Simulation summary

| crystal | symmetry | functional | net magnetic moment μ [μB/atom] |
|---|---|---|---|
| Cu12Sb4S13 | I-43m | revPBE+D3 | 0.00 |
| LaRu4P12 | Im-3 | PBE+D3 | 0.00 |